SrGa2Br8 (#12) was studied in r2SCAN+rVV10, where its energy spacing of the two uppermost valence bands equals 0.00 eV.
Within DFT (r2SCAN), Na5AgF6 (C2/m) is found to have an energy spacing of the two uppermost valence bands of 0.01 eV.
Li2Hg2TeO6 (#12) was studied in DFT (r2SCAN), where its energy spacing of the two uppermost valence bands equals 0.05 eV.
Within DFT (r2SCAN), NaLi3SiO4 (#88) is found to have an energy spacing of the two uppermost valence bands of 0.00 eV.
Within DFT (r2SCAN), CsNaSeO4 (P63) is found to have an energy spacing of the two uppermost valence bands of 0.00 eV.
Within r2SCAN+rVV10, RbKLi2Te2 (P4mm) is found to have an energy spacing of the two uppermost valence bands of 0.00 eV.
CeCu2P2 (#164) was studied in DFT (r2SCAN), where its energy spacing of the two uppermost valence bands equals 0.00 eV.
Within DFT (r2SCAN), Ca3HfSi2O9 (#14) is found to have an energy spacing of the two uppermost valence bands of 0.00 eV.
C12H9MnO3S (#11) was studied in r2SCAN+rVV10, where its energy spacing of the two uppermost valence bands equals 0.10 eV.
K2PbO3 (#36) was studied in DFT (r2SCAN), where its energy spacing of the two uppermost valence bands equals 0.02 eV.
Within DFT (r2SCAN), K2Lu(CO3)(PO4) (#11) is found to have an energy spacing of the two uppermost valence bands of 0.00 eV.
Sr2PdO4 (#55) was studied in DFT (r2SCAN), where its energy spacing of the two uppermost valence bands equals 0.14 eV.
Ba3GaS4Br (#62) was studied in r2SCAN+rVV10, where its energy spacing of the two uppermost valence bands equals 0.00 eV.
Within DFT (r2SCAN), Sr2V2O7 (#36) is found to have an energy spacing of the two uppermost valence bands of 0.00 eV.
Within DFT (r2SCAN), ordered Zr0.5Ti0.5O2 (#12) is found to have an energy spacing of the two uppermost valence bands of 0.04 eV.
Li2PtTeO6 (Pnn2) was studied in DFT (r2SCAN), where its energy spacing of the two uppermost valence bands equals 0.00 eV.